DFT results

Calculations on the reaction Al-O + H2 → Al-H + H-O of one molecule with one Al-O bond in vitreous Zr₂Al₂O₇ (one reaction site chosen for a low transition state: 1.86 Å bond, attacked Al 5-fold coordinated by O, leaving O linked to 2 Al and 2 Zr, making angles of 90°, 132° and 140° with the bond) with PBE0-D3(BJ) on r2SCAN+rVV10 geometries (remark: a learned potential made the glass) yield a theoretical supercell bandgap at the Γ point prior to insertion of the molecule of 6.10 eV, a theoretical Γ-point band gap of the supercell in the pre-reaction complex of 6.14 eV, a theoretical transition-state band gap at Γ of 6.17 eV and a theoretical supercell band gap at Γ in the product state of 5.72 eV.